Computed values

formula & case & functional & remark & result \\
\hline
gaseous SbMe2(NiPr2)⁺ & doublet, cation of: (diisopropylamido)dimethylantimony & ωB97X-D3(BJ) & the ion is at best metastable & r(Sb-C) (center to ligand) 2.123 Å; R_Sb–N 2.164 Å; θ(C–Sb–C) 97 degrees; C–Sb–N interatomic angle 92 degrees \\
gaseous SbMe2(OSiMe3) & name: dimethyl(trimethylsiloxo)antimony & ωB97X-D3(BJ) & - & r(Sb-C) (center to ligand) 2.127 Å; R_Sb–O 1.964 Å; θ(C–Sb–C) 94 degrees; min ∠C-Sb-O 93 degrees; max. bond angle C-Sb-O 95 degrees \\